* reduced-density amorphous InGaZnO4 (ρ = 5.53 g cm⁻³), O atom (bonded to 4 In; 3.03 Å from the defect) at an O vacancy (charge 0; the missing O was bonded to 2 In and 1 Ga; nearest metals Ga at 1.8 Å, In at 1.8 Å, In at 2.7 Å, Ga at 2.9 Å and Zn at 3.3 Å): LAK on r²SCAN geometries (remark: such values missed their lab check; a learned potential made the glass) C_Q(¹⁷O) -2.06 MHz